Simulation summary

Q: What does PBEsol on r²SCAN+rVV10 geometries give for a free-standing (111) film of 5 cation layers cut from polar orthorhombic (Pca21) Hf0.5Zr0.5O2 (polar axis c, Hf and Zr in alternate planes, with 4 × (O added as a peroxide) on each face per 45 Å² cell) (remark: not checked against measurements)?
A: The vacuum level at the polarization's positive face minus that at its negative face is -1.02 eV.